Relaxed structures from a DFT study of these cases:
- tetrakis(dimethylamido)hafnium adsorbed on a full inhibitor layer of pinacolborane (bound by HBpin + H* → BC6H12O2* + H2; 1.7 per nm²) on amorphous Si3N4 with 4.3 NH2 and 4.3 NH per nm²
- the reaction N-H* + Hf(NMe2)4 → N-Hf(NMe2)3* + HNMe2 (Hf(NMe2)4 = tetrakis(dimethylamido)hafnium) at a full inhibitor layer of pinacolborane (bound by HBpin + H* → BC6H12O2* + H2; 1.7 per nm²) on amorphous Si3N4 with 4.3 NH2 and 4.3 NH per nm²
- the reaction N-[C6H12BO2]* + Hf(NMe2)4 → N-Hf(NMe2)3* + [C6H12BO2]NMe2 (Hf(NMe2)4 = tetrakis(dimethylamido)hafnium) at a full inhibitor layer of pinacolborane (bound by HBpin + H* → BC6H12O2* + H2; 1.7 per nm²) on amorphous Si3N4 with 4.3 NH2 and 4.3 NH per nm²
- tetrakis(dimethylamido)hafnium adsorbed on a full inhibitor layer of pinacolborane (bound by HBpin + H* → BC6H12O2* + H2; 1.7 per nm²), less one molecule per cell, on amorphous Si3N4 with 4.3 NH2 and 4.3 NH per nm²
- the reaction N-H* + Hf(NMe2)4 → N-Hf(NMe2)3* + HNMe2 (Hf(NMe2)4 = tetrakis(dimethylamido)hafnium) at a full inhibitor layer of pinacolborane (bound by HBpin + H* → BC6H12O2* + H2; 1.7 per nm²), less one molecule per cell, on amorphous Si3N4 with 4.3 NH2 and 4.3 NH per nm²
- the reaction N-[C6H12BO2]* + Hf(NMe2)4 → N-Hf(NMe2)3* + [C6H12BO2]NMe2 (Hf(NMe2)4 = tetrakis(dimethylamido)hafnium) at a full inhibitor layer of pinacolborane (bound by HBpin + H* → BC6H12O2* + H2; 1.7 per nm²), less one molecule per cell, on amorphous Si3N4 with 4.3 NH2 and 4.3 NH per nm²

They can include metastable forms and reference structures, such as a clean host or a free molecule. Learned potentials proposed many of the starting structures, and made any amorphous part.

A slab (BC6H39N46O2Si31), relaxed in r2SCAN+rVV10 with the first 39 atoms held:
125
Lattice="10.7284 0 0 0.5929 10.8538 0 0 0 27.5" pbc="T T F"
H 2.188 4.547 6
H 5.754 2.33 6.18
H 10.494 4.261 6.169
H 3.997 7.335 6.398
H 6.981 8.052 6.417
H 3.483 2.948 6.589
H 6.258 10.457 6.727
H 5.228 4.859 6.786
Si 1.007 4.577 6.898
H 1.956 8.568 7.009
H 10.335 1.802 7.178
N 3.734 6.919 7.282
Si 5.192 1.868 7.478
N 3.711 2.662 7.536
N 8.811 6.255 7.483
H 2.967 10.382 7.474
N 5.474 0.144 7.553
H 8.732 0.884 7.605
H 11.187 8.916 7.608
N 0.959 6.191 7.706
Si 7.428 7.49 7.714
N 8.138 0.096 7.828
Si 4.791 5.75 7.882
Si 2.231 7.385 7.867
N 10.335 8.554 8.019
N 1.193 3.546 8.275
Si 10.277 6.88 8.401
N 3.258 10.443 8.433
Si 10.619 2.415 8.501
N 6.178 6.616 8.522
Si 6.697 0.455 8.707
N 6.376 2.136 8.839
Si 2.889 3.427 8.774
Si 9.291 9.658 8.783
Si 8.696 4.95 8.914
N 7.897 8.588 8.904
N 9.094 3.269 8.985
N 3.942 4.813 9.137
N 2.371 7.853 9.543
Si 2.269 0.797 9.618
N 0.548 1.141 9.556
Si 3.485 9.262 9.631
Si 7.498 3.028 9.84
N 9.792 5.971 9.783
N 7.275 4.74 9.896
N 3.081 2.263 10.002
N 4.978 8.624 10
Si 6.636 8.919 10.039
Si 6.421 6.199 10.218
N 7.1 10.534 10.34
N 9.65 10.54 10.306
Si 3.921 5.084 10.826
N 3.433 10.56 10.811
Si 10.537 0.273 10.892
Si 1.971 7.054 11.096
N 7.019 7.595 11.11
N 5.008 6.277 11.247
N 2.296 5.331 11.282
Si 10.027 5.745 11.437
N 7.791 2.454 11.462
Si 8.429 10.355 11.496
Si 3.646 2.447 11.635
N 4.636 3.784 11.606
Si 4.709 7.938 11.617
N 0.978 9.667 11.571
N 0.385 7.047 11.742
N 10.51 4.112 11.784
N 3.033 7.982 12.141
N 4.735 1.267 12.261
N 10.495 1.352 12.271
Si 9.447 2.761 12.269
N 8.966 8.871 12.329
Si 4.378 10.699 12.276
Si 1.426 4.242 12.381
Si 10.63 8.573 12.363
H 5.102 4.01 12.48
N 8.724 6.036 12.508
Si 7.923 7.527 12.545
Si 6.453 1.771 12.551
N 2.209 2.7 12.588
N 5.257 9.269 12.598
Si 2.146 9.356 12.819
N 7.391 0.385 12.898
H 8.573 5.347 13.235
Si 1.285 1.384 13.277
N 2.933 10.806 13.321
H 5.801 9.125 13.443
H 7.865 10.65 13.711
N 6.222 2.882 13.833
N 0.849 8.754 13.845
N 9.089 3.219 13.913
N 1.293 4.86 13.998
H 1.073 5.847 14.087
N 7.116 7.718 14.069
H 7.019 3.378 14.207
H 9.863 3.751 14.307
H 6.495 6.976 14.367
H 8.845 2.456 14.534
H 5.483 2.711 14.497
H 2.069 4.634 14.605
H 7.802 7.893 14.8
N 0.96 1.608 14.935
B 11.14 8.961 15.155
H 0.316 2.288 15.298
H 1.049 0.789 15.521
O 9.849 8.645 15.592
H 9.163 0.409 15.892
H 8.132 10.566 16.014
O 1.166 9.53 16.176
C 9.079 10.7 16.54
C 9.663 9.327 16.856
H 7.711 8.535 17.264
H 8.293 0.425 17.445
C 11.126 9.406 17.396
H 0.617 7.252 17.454
H 10.65 0.686 17.746
C 8.706 8.524 17.714
H 9.031 7.489 17.807
C 0.839 8.118 18.079
H 1.918 8.158 18.238
C 0.691 10.605 18.276
H 1.736 10.582 18.587
H 8.626 8.959 18.713
H 11.078 7.988 19.046
H 10.796 10.589 19.174

A slab (BC14H63HfN50O2Si31), relaxed in r2SCAN+rVV10 with the first 39 atoms held:
162
Lattice="10.7284 0 0 0.5929 10.8538 0 0 0 27.5" pbc="T T F"
H 2.188 4.547 6
H 5.754 2.33 6.18
H 10.494 4.261 6.169
H 3.997 7.335 6.398
H 6.981 8.052 6.417
H 3.483 2.948 6.589
H 6.258 10.457 6.727
H 5.228 4.859 6.786
Si 1.007 4.577 6.898
H 1.956 8.568 7.009
H 10.335 1.802 7.178
N 3.734 6.919 7.282
Si 5.192 1.868 7.478
N 3.711 2.662 7.536
N 8.811 6.255 7.483
H 2.967 10.382 7.474
N 5.474 0.144 7.553
H 8.732 0.884 7.605
H 11.187 8.916 7.608
N 0.959 6.191 7.706
Si 7.428 7.49 7.714
N 8.138 0.096 7.828
Si 4.791 5.75 7.882
Si 2.231 7.385 7.867
N 10.335 8.554 8.019
N 1.193 3.546 8.275
Si 10.277 6.88 8.401
N 3.258 10.443 8.433
Si 10.619 2.415 8.501
N 6.178 6.616 8.522
Si 6.697 0.455 8.707
N 6.376 2.136 8.839
Si 2.889 3.427 8.774
Si 9.291 9.658 8.783
Si 8.696 4.95 8.914
N 7.897 8.588 8.904
N 9.094 3.269 8.985
N 3.942 4.813 9.137
N 2.371 7.853 9.543
Si 2.264 0.793 9.617
N 0.547 1.144 9.56
Si 3.488 9.261 9.631
Si 7.5 3.022 9.849
N 9.797 5.969 9.785
N 7.279 4.742 9.903
N 3.088 2.255 9.987
N 4.979 8.624 10.009
Si 6.64 8.916 10.043
Si 6.426 6.201 10.222
N 7.099 10.53 10.341
N 9.648 10.54 10.307
Si 3.936 5.089 10.822
N 3.428 10.557 10.817
Si 10.531 0.277 10.893
Si 1.969 7.069 11.096
N 7.022 7.595 11.12
N 2.317 5.345 11.299
N 5.011 6.283 11.256
Si 10.028 5.74 11.442
N 7.781 2.429 11.453
Si 8.426 10.355 11.498
Si 3.684 2.44 11.601
N 4.662 3.782 11.573
Si 4.707 7.945 11.629
N 0.974 9.665 11.562
N 0.388 7.047 11.747
N 10.514 4.101 11.788
N 4.744 1.261 12.248
N 3.025 7.992 12.15
N 10.508 1.348 12.28
Si 1.429 4.225 12.314
N 8.969 8.866 12.326
Si 4.377 10.708 12.279
Si 9.419 2.769 12.367
H 5.165 3.982 12.434
Si 10.629 8.574 12.365
N 2.243 2.711 12.544
N 8.74 6.029 12.531
Si 6.467 1.77 12.553
Si 7.933 7.52 12.555
N 5.229 9.27 12.627
Si 2.134 9.377 12.814
N 7.378 0.368 12.903
Si 1.295 1.423 13.214
H 8.569 5.289 13.211
N 2.908 10.841 13.318
H 5.843 9.144 13.427
H 7.882 10.652 13.732
N 6.183 2.882 13.814
N 0.837 8.789 13.858
N 9.115 3.19 13.962
N 1.336 4.895 13.974
H 1.865 5.762 14.044
H 3.882 4.986 14.1
H 0.371 5.188 14.092
N 7.132 7.752 14.074
H 6.93 3.448 14.192
H 8.531 2.508 14.44
H 5.352 2.811 14.384
H 6.508 7.032 14.419
H 4 6.695 14.567
H 10.629 2.306 14.737
H 7.804 7.994 14.798
N 0.873 1.939 14.868
C 4.085 5.66 14.938
B 11.117 9.149 15.135
H 9.96 3.983 15.197
H 5.144 5.494 15.212
H 4.511 0.623 15.519
H 0.809 1.101 15.453
H 10.605 6.388 15.596
O 9.843 8.852 15.627
H 2.764 0.525 15.676
H 9.036 0.629 15.737
H 8.905 5.898 15.683
H 8.051 10.733 15.998
C 3.649 0.969 16.115
Hf 1.976 3.742 16.068
N 10.29 4.353 16.144
N 3.219 5.401 16.07
C 9.895 5.768 16.141
O 1.136 9.859 16.074
N 3.602 2.419 16.169
H 5.714 2.412 16.382
C 8.426 0.084 16.461
H 8.341 3.807 16.775
C 9.67 9.617 16.849
C 4.819 2.847 16.854
H 4.921 3.93 16.859
H 3.606 7.296 16.907
H 9.578 2.558 16.96
C 9.39 3.624 17.046
H 3.785 0.536 17.123
H 9.839 6.144 17.162
C 3.636 6.23 17.177
H 8.248 0.717 17.331
C 11.145 9.779 17.333
H 7.773 8.753 17.36
H 4.677 6.013 17.482
H 0.775 7.645 17.484
H 10.672 1.081 17.582
C 8.766 8.863 17.802
H 4.834 2.502 17.901
H 2.999 6.082 18.047
H 9.15 7.873 18.036
C 0.112 0.167 18.147
N 1.706 3.66 18.116
H 9.542 3.923 18.081
C 0.94 8.551 18.067
H 2.014 8.665 18.211
H 0.612 5.456 18.296
H 1.155 0.16 18.462
H 2.804 1.901 18.483
H 8.655 9.42 18.735
C 1.059 4.678 18.914
H 10.217 0.197 19.044
C 2.342 2.724 19.023
H 0.471 8.435 19.046
H 3.115 3.213 19.637
H 0.276 4.261 19.568
H 1.781 5.173 19.584
H 1.606 2.299 19.724

A slab (BC12H56HfN49O2Si31), relaxed in r2SCAN+rVV10 with the first 39 atoms held:
152
Lattice="10.7284 0 0 0.5929 10.8538 0 0 0 27.5" pbc="T T F"
H 2.188 4.547 6
H 5.754 2.33 6.18
H 10.494 4.261 6.169
H 3.997 7.335 6.398
H 6.981 8.052 6.417
H 3.483 2.948 6.589
H 6.258 10.457 6.727
H 5.228 4.859 6.786
Si 1.007 4.577 6.898
H 1.956 8.568 7.009
H 10.335 1.802 7.178
N 3.734 6.919 7.282
Si 5.192 1.868 7.478
N 3.711 2.662 7.536
N 8.811 6.255 7.483
H 2.967 10.382 7.474
N 5.474 0.144 7.553
H 8.732 0.884 7.605
H 11.187 8.916 7.608
N 0.959 6.191 7.706
Si 7.428 7.49 7.714
N 8.138 0.096 7.828
Si 4.791 5.75 7.882
Si 2.231 7.385 7.867
N 10.335 8.554 8.019
N 1.193 3.546 8.275
Si 10.277 6.88 8.401
N 3.258 10.443 8.433
Si 10.619 2.415 8.501
N 6.178 6.616 8.522
Si 6.697 0.455 8.707
N 6.376 2.136 8.839
Si 2.889 3.427 8.774
Si 9.291 9.658 8.783
Si 8.696 4.95 8.914
N 7.897 8.588 8.904
N 9.094 3.269 8.985
N 3.942 4.813 9.137
N 2.371 7.853 9.543
Si 2.267 0.793 9.617
N 0.55 1.141 9.552
Si 3.492 9.261 9.632
N 9.788 5.98 9.782
Si 7.501 3.022 9.853
N 7.278 4.741 9.9
N 3.08 2.261 9.999
N 4.983 8.623 10.006
Si 6.642 8.918 10.041
Si 6.43 6.2 10.222
N 7.102 10.531 10.342
N 9.65 10.54 10.301
Si 3.946 5.082 10.827
N 3.44 10.561 10.816
Si 10.533 0.274 10.882
Si 1.983 7.068 11.099
N 7.016 7.6 11.127
N 2.334 5.344 11.337
N 5.015 6.28 11.253
Si 10.031 5.735 11.43
N 7.785 2.432 11.46
Si 8.433 10.349 11.495
Si 3.693 2.441 11.609
N 4.68 3.774 11.569
Si 4.724 7.944 11.627
N 0.982 9.664 11.551
N 10.523 4.087 11.717
N 0.4 7.036 11.741
N 3.039 7.999 12.14
N 4.753 1.262 12.262
N 10.511 1.348 12.264
Si 1.41 4.223 12.308
N 8.985 8.859 12.309
Si 4.387 10.706 12.281
Si 9.429 2.784 12.371
H 5.202 3.969 12.421
Si 10.642 8.565 12.351
N 8.739 6.016 12.515
Si 6.484 1.765 12.559
N 2.26 2.723 12.579
Si 7.948 7.513 12.551
N 5.234 9.269 12.634
Si 2.144 9.376 12.804
N 7.386 0.356 12.9
Si 1.286 1.407 13.196
H 8.646 5.309 13.249
N 2.915 10.84 13.316
H 5.891 9.159 13.402
H 7.908 10.647 13.735
N 6.233 2.888 13.817
N 0.855 8.774 13.841
H 4.041 5.015 13.917
N 9.226 3.282 13.959
N 1.178 4.793 14.005
H 1.336 5.794 14.11
N 7.167 7.771 14.076
H 7.008 3.441 14.16
H 10.899 4.618 14.176
H 4.071 6.708 14.415
H 6.531 7.063 14.421
H 8.664 2.667 14.541
H 5.462 2.777 14.462
H 10.681 2.431 14.714
N 0.89 1.946 14.83
C 4.236 5.677 14.768
H 7.868 7.965 14.787
H 5.308 5.56 15.011
B 11.114 9.12 15.114
H 0.762 1.143 15.447
H 4.69 0.535 15.605
O 9.867 8.736 15.607
H 2.931 0.51 15.678
H 8.806 0.496 15.665
Hf 2.276 3.64 15.736
N 3.398 5.344 15.896
H 7.901 10.444 15.935
O 1.072 9.909 16.034
C 3.817 0.905 16.17
N 3.814 2.356 16.246
H 10.513 4.922 16.426
C 8.842 10.755 16.394
H 5.915 2.376 16.559
H 3.351 7.318 16.645
C 9.622 9.512 16.807
C 4.989 2.787 16.991
H 5.066 3.874 17.004
C 3.572 6.289 16.971
H 3.883 0.46 17.177
H 8.007 0.529 17.253
H 4.61 6.292 17.348
C 11.074 9.837 17.287
H 10.316 1.15 17.411
C 10.765 4.592 17.44
H 7.809 8.503 17.356
N 1.257 3.809 17.458
H 0.861 7.753 17.571
H 9.906 4.01 17.806
H 2.913 6.044 17.806
C 8.806 8.671 17.77
H 9.272 7.703 17.945
C 10.644 0.302 18.014
H 4.949 2.43 18.033
H 10.851 5.49 18.071
C 0.964 8.705 18.095
H 2.028 8.906 18.225
H 0.968 0.451 18.26
H 8.689 9.185 18.726
H 2.502 2.753 18.763
C 1.605 3.374 18.79
H 10.074 0.301 18.947
H 0.502 8.616 19.08
H 0.793 2.789 19.247
H 1.799 4.229 19.455

A slab (BC6H39N46O2Si31), relaxed in r2SCAN+rVV10 with the first 39 atoms held:
125
Lattice="10.7284 0 0 0.5929 10.8538 0 0 0 27.5" pbc="T T F"
H 2.188 4.547 6
H 5.754 2.33 6.18
H 10.494 4.261 6.169
H 3.997 7.335 6.398
H 6.981 8.052 6.417
H 3.483 2.948 6.589
H 6.258 10.457 6.727
H 5.228 4.859 6.786
Si 1.007 4.577 6.898
H 1.956 8.568 7.009
H 10.335 1.802 7.178
N 3.734 6.919 7.282
Si 5.192 1.868 7.478
N 3.711 2.662 7.536
N 8.811 6.255 7.483
H 2.967 10.382 7.474
N 5.474 0.144 7.553
H 8.732 0.884 7.605
H 11.187 8.916 7.608
N 0.959 6.191 7.706
Si 7.428 7.49 7.714
N 8.138 0.096 7.828
Si 4.791 5.75 7.882
Si 2.231 7.385 7.867
N 10.335 8.554 8.019
N 1.193 3.546 8.275
Si 10.277 6.88 8.401
N 3.258 10.443 8.433
Si 10.619 2.415 8.501
N 6.178 6.616 8.522
Si 6.697 0.455 8.707
N 6.376 2.136 8.839
Si 2.889 3.427 8.774
Si 9.291 9.658 8.783
Si 8.696 4.95 8.914
N 7.897 8.588 8.904
N 9.094 3.269 8.985
N 3.942 4.813 9.137
N 2.371 7.853 9.543
Si 2.258 0.797 9.612
N 0.538 1.145 9.565
Si 3.474 9.262 9.64
Si 7.492 3.033 9.844
N 9.796 5.966 9.786
N 7.275 4.749 9.898
N 3.077 2.263 9.997
N 4.975 8.638 9.993
Si 6.625 8.928 10.014
Si 6.408 6.204 10.222
N 7.101 10.534 10.34
N 9.648 10.526 10.301
Si 3.917 5.081 10.822
N 3.399 10.565 10.812
Si 10.525 0.266 10.894
Si 2.003 7.068 11.104
N 4.995 6.274 11.231
N 6.942 7.638 11.155
N 2.301 5.339 11.274
Si 10.054 5.746 11.446
N 7.769 2.463 11.468
Si 8.431 10.307 11.487
Si 3.638 2.437 11.626
N 4.633 3.777 11.615
Si 4.772 7.947 11.633
N 0.968 9.674 11.596
N 0.413 7.047 11.735
N 10.533 4.108 11.813
N 3.07 8.019 12.137
N 4.716 1.246 12.235
N 10.448 1.347 12.276
Si 9.423 2.787 12.272
N 8.971 8.832 12.304
Si 4.326 10.699 12.282
Si 1.465 4.261 12.4
Si 10.635 8.554 12.37
Si 6.425 1.747 12.534
H 5.016 4.059 12.509
N 8.752 6.042 12.508
N 2.206 2.682 12.581
Si 7.904 7.498 12.571
N 5.215 9.281 12.696
Si 2.136 9.355 12.842
N 7.268 0.286 12.861
H 6.179 9.558 12.856
Si 1.239 1.396 13.234
H 8.554 5.311 13.184
N 2.899 10.828 13.33
N 0.849 8.738 13.85
H 8.149 10.835 13.778
N 6.23 2.744 13.912
N 8.997 3.262 13.885
N 1.596 4.972 13.955
N 7.034 7.455 14.044
H 6.768 3.583 14.061
H 1.297 5.93 14.08
H 6.226 8.032 14.221
H 8.432 2.627 14.434
H 5.328 2.767 14.36
H 9.828 3.496 14.418
H 1.353 4.396 14.749
N 0.75 1.816 14.841
H 7.63 7.405 14.861
H 10.621 1.368 15.14
B 0.549 8.45 15.185
H 1.463 1.604 15.529
O 10.056 7.897 15.574
O 1.376 8.69 16.269
H 9.945 5.477 16.434
H 0.911 5.97 16.583
C 10.644 6.08 17.017
C 10.189 7.534 16.97
H 10.078 10.264 17.013
H 8.146 6.944 17.261
C 0.566 8.525 17.457
H 8.419 8.679 17.465
C 8.842 7.692 17.647
C 10.732 9.899 17.808
H 0.835 10.597 17.918
H 10.665 5.698 18.04
H 1.972 7.104 18.277
C 1.442 8.006 18.578
H 8.931 7.54 18.724
H 10.167 9.88 18.741
H 2.181 8.763 18.843
H 0.845 7.786 19.466

A slab (BC14H63HfN50O2Si31), relaxed in r2SCAN+rVV10 with the first 39 atoms held:
162
Lattice="10.7284 0 0 0.5929 10.8538 0 0 0 27.5" pbc="T T F"
H 2.188 4.547 6
H 5.754 2.33 6.18
H 10.494 4.261 6.169
H 3.997 7.335 6.398
H 6.981 8.052 6.417
H 3.483 2.948 6.589
H 6.258 10.457 6.727
H 5.228 4.859 6.786
Si 1.007 4.577 6.898
H 1.956 8.568 7.009
H 10.335 1.802 7.178
N 3.734 6.919 7.282
Si 5.192 1.868 7.478
N 3.711 2.662 7.536
N 8.811 6.255 7.483
H 2.967 10.382 7.474
N 5.474 0.144 7.553
H 8.732 0.884 7.605
H 11.187 8.916 7.608
N 0.959 6.191 7.706
Si 7.428 7.49 7.714
N 8.138 0.096 7.828
Si 4.791 5.75 7.882
Si 2.231 7.385 7.867
N 10.335 8.554 8.019
N 1.193 3.546 8.275
Si 10.277 6.88 8.401
N 3.258 10.443 8.433
Si 10.619 2.415 8.501
N 6.178 6.616 8.522
Si 6.697 0.455 8.707
N 6.376 2.136 8.839
Si 2.889 3.427 8.774
Si 9.291 9.658 8.783
Si 8.696 4.95 8.914
N 7.897 8.588 8.904
N 9.094 3.269 8.985
N 3.942 4.813 9.137
N 2.371 7.853 9.543
Si 2.234 0.795 9.607
N 0.516 1.129 9.584
Si 3.459 9.266 9.644
Si 7.489 3.036 9.834
N 9.807 5.968 9.788
N 7.273 4.75 9.891
N 3.073 2.254 9.98
N 4.968 8.656 10
Si 6.622 8.935 10.003
Si 6.42 6.214 10.22
N 9.67 10.449 10.326
N 7.119 10.53 10.343
Si 3.913 5.106 10.819
N 3.345 10.566 10.817
Si 10.531 0.213 10.94
Si 1.968 7.097 11.129
N 6.984 7.649 11.12
N 5.009 6.289 11.24
N 2.293 5.363 11.262
N 7.759 2.453 11.45
Si 10.042 5.751 11.452
Si 8.45 10.249 11.508
Si 3.636 2.441 11.598
N 4.626 3.788 11.603
Si 4.748 7.963 11.631
N 10.517 4.103 11.806
N 0.388 7.047 11.81
N 0.925 9.66 11.768
N 4.695 1.239 12.207
Si 9.41 2.781 12.248
N 3.063 8.029 12.153
N 10.436 1.344 12.286
Si 4.282 10.702 12.273
Si 1.456 4.267 12.371
N 8.973 8.81 12.447
Si 6.408 1.724 12.495
N 2.204 2.687 12.536
H 5.002 4.061 12.501
N 8.682 5.986 12.46
Si 7.895 7.472 12.562
Si 10.662 8.517 12.621
N 5.208 9.302 12.688
N 7.259 0.278 12.835
H 6.173 9.615 12.761
Si 2.106 9.314 12.985
H 8.505 5.228 13.112
Si 1.233 1.427 13.21
N 2.884 10.841 13.353
H 8.068 10.806 13.759
N 6.197 2.685 13.911
N 8.942 3.254 13.856
N 1.607 5.004 13.901
H 1.486 6.007 13.961
N 7.005 7.46 14.024
H 6.749 3.511 14.084
H 6.224 8.087 14.14
N 0.947 8.625 14.101
H 5.264 2.75 14.287
H 8.391 2.573 14.366
H 9.78 3.443 14.398
H 6.796 6.569 14.448
H 4.405 7.17 14.375
H 1.212 4.557 14.714
N 0.787 2.028 14.766
H 9.099 5.813 14.965
H 3.805 8.68 15.048
H 9.332 7.556 15.083
H 9.135 0.343 15.189
H 10.799 1.569 15.307
C 4.122 7.665 15.312
H 8.832 9.684 15.29
H 1.556 2.255 15.381
H 3.753 5.03 15.4
H 2.614 0.174 15.476
C 9.336 6.629 15.656
H 7.456 0.351 15.77
C 8.989 10.649 15.778
H 5.024 7.763 15.941
N 3.088 6.931 15.987
C 3.541 5.602 16.315
N 10.597 6.424 16.315
Hf 1.316 7.846 16.255
H 10.479 4.315 16.401
H 8.505 6.688 16.382
C 2.81 0.117 16.544
H 8.64 2.341 16.484
H 4.371 10.482 16.688
H 2.779 5.06 16.878
H 4.459 5.63 16.925
H 2.877 1.126 16.976
C 10.573 5.193 17.063
O 10.735 9.702 17.133
N 2.38 10.163 17.224
C 9.441 10.418 17.202
B 1.007 10.647 17.264
H 8.212 8.672 17.363
C 8.498 2.106 17.537
O 10.676 1.036 17.552
H 7.431 1.963 17.718
H 0.748 5.08 17.661
H 9.707 5.16 17.746
C 9.271 0.873 17.949
C 8.433 9.569 17.943
H 8.833 2.961 18.124
H 7.503 10.133 18.055
N 1.522 7.378 18.332
H 3.594 7.081 18.468
C 2.788 10.04 18.648
H 10.184 7.474 18.672
H 3.702 9.449 18.704
H 8.785 9.275 18.928
H 2.382 0.18 19.072
C 2.693 6.979 19.073
C 11.117 7.352 19.222
H 2.022 9.525 19.222
H 2.626 5.928 19.409
C 9.279 0.719 19.462
H 11.052 6.403 19.783
H 10.404 10.67 19.768
H 8.264 0.674 19.858
H 9.782 1.583 19.897
H 2.837 7.574 19.994
H 11.161 8.149 19.995

A slab (C6H45HfN49Si31), relaxed in r2SCAN+rVV10 with the first 39 atoms held:
132
Lattice="10.7284 0 0 0.5929 10.8538 0 0 0 27.5" pbc="T T F"
H 2.188 4.547 6
H 5.754 2.33 6.18
H 10.494 4.261 6.169
H 3.997 7.335 6.398
H 6.981 8.052 6.417
H 3.483 2.948 6.589
H 6.258 10.457 6.727
H 5.228 4.859 6.786
Si 1.007 4.577 6.898
H 1.956 8.568 7.009
H 10.335 1.802 7.178
N 3.734 6.919 7.282
Si 5.192 1.868 7.478
N 3.711 2.662 7.536
N 8.811 6.255 7.483
H 2.967 10.382 7.474
N 5.474 0.144 7.553
H 8.732 0.884 7.605
H 11.187 8.916 7.608
N 0.959 6.191 7.706
Si 7.428 7.49 7.714
N 8.138 0.096 7.828
Si 4.791 5.75 7.882
Si 2.231 7.385 7.867
N 10.335 8.554 8.019
N 1.193 3.546 8.275
Si 10.277 6.88 8.401
N 3.258 10.443 8.433
Si 10.619 2.415 8.501
N 6.178 6.616 8.522
Si 6.697 0.455 8.707
N 6.376 2.136 8.839
Si 2.889 3.427 8.774
Si 9.291 9.658 8.783
Si 8.696 4.95 8.914
N 7.897 8.588 8.904
N 9.094 3.269 8.985
N 3.942 4.813 9.137
N 2.371 7.853 9.543
Si 2.254 0.797 9.612
N 0.533 1.145 9.568
Si 3.472 9.262 9.64
Si 7.492 3.032 9.844
N 9.796 5.967 9.789
N 7.276 4.748 9.899
N 3.074 2.261 9.995
N 4.974 8.639 9.993
Si 6.625 8.927 10.009
Si 6.411 6.204 10.22
N 7.099 10.531 10.338
N 9.644 10.524 10.306
Si 3.916 5.087 10.823
N 3.395 10.565 10.811
Si 10.524 0.262 10.899
Si 1.992 7.073 11.109
N 6.961 7.636 11.136
N 5.001 6.276 11.235
N 2.297 5.344 11.272
N 7.77 2.456 11.467
Si 10.05 5.746 11.451
Si 8.43 10.305 11.49
Si 3.638 2.44 11.622
N 4.633 3.779 11.605
Si 4.766 7.948 11.629
N 0.955 9.667 11.595
N 10.526 4.109 11.824
N 0.403 7.048 11.752
N 3.07 8.021 12.137
N 4.71 1.246 12.236
N 10.456 1.344 12.286
Si 9.424 2.778 12.276
N 8.96 8.832 12.338
Si 4.316 10.701 12.281
Si 1.463 4.269 12.405
Si 10.639 8.554 12.421
Si 6.42 1.747 12.534
H 5.042 4.043 12.493
N 8.741 6.03 12.52
N 2.21 2.691 12.58
Si 7.898 7.489 12.567
N 5.219 9.284 12.693
Si 2.116 9.348 12.843
H 6.185 9.573 12.813
N 7.285 0.305 12.859
Si 1.248 1.405 13.239
H 8.546 5.277 13.173
N 2.894 10.823 13.33
H 8.007 10.75 13.771
N 6.202 2.758 13.893
N 8.992 3.229 13.899
N 0.859 8.725 13.888
N 1.599 4.979 13.961
N 7.026 7.473 14.038
H 6.837 3.497 14.149
H 1.242 5.914 14.12
H 6.187 8 14.217
H 8.502 2.519 14.432
H 5.314 2.783 14.367
H 9.838 3.45 14.417
H 1.391 4.381 14.748
H 7.123 6.685 14.657
N 0.807 1.875 14.846
H 9.084 0.099 14.925
H 4.382 8.68 15.199
H 10.79 1.338 15.272
H 3.268 7.317 15.357
H 1.6 1.838 15.477
H 9.588 5.544 15.626
H 9.189 7.265 15.704
C 3.751 8.133 15.915
Hf 0.885 8.615 15.915
C 8.809 0.026 15.982
H 8.354 10.534 16.04
C 9.667 6.445 16.257
H 8.824 1.042 16.413
N 2.765 9.011 16.523
H 3.965 10.742 16.509
N 11.044 6.769 16.574
H 4.403 7.667 16.67
N 10.306 9.991 16.669
H 0.916 4.759 16.844
H 9.064 6.274 17.164
C 3.368 10.13 17.203
C 0.955 5.738 17.35
H 2.005 5.982 17.524
H 2.598 10.767 17.644
H 4.039 9.801 18.011
C 9.999 9.893 18.084
H 0.47 5.603 18.33
H 8.969 9.547 18.26
H 9.52 0.009 18.591
H 10.672 9.185 18.579
